Simulation summary

With B2GP-PLYP-D3(BJ)//ωB97X-D3(BJ), we obtain for gaseous InCl2I (name: dichloroiodoindium) (remark: not checked against measurements) a vertical ionization energy of 10.19 eV, an AIE of 9.68 eV and an electron affinity E(optimized neutral) − E(optimized anion) of 2.41 eV.